Computed values

Task: estimate the DFT (PBEsol) result for Ca3CuAg2 in P4/mmm.
Answer: bulk modulus 43 GPa